Simulation summary

With PBE0-D3(BJ), we obtain for the gas-phase reaction Zn(NMe2)2 + H2S → Zn(NMe2)(SH) + HNMe2 a magnitude of the transition state's imaginary frequency of 82 cm-1, a S-H distance in the transition state (breaking bond) of 1.420 Å, a Zn-N distance in the transition state (breaking bond) of 1.860 Å, a N-H distance in the transition state (forming bond) of 1.750 Å and a Zn-S distance in the transition state (forming bond) of 2.927 Å.